the gas-phase dissociative ionization e⁻ + CHF2CH2 → CHF2CH + H⁺ + 2 e⁻, parent molecule: 2,2-difluoroethyl radical | r2SCAN-D4//ωB97X-D3(BJ) (remark: not checked against measurements) | thermochemical threshold energy at 0 K 18.21 eV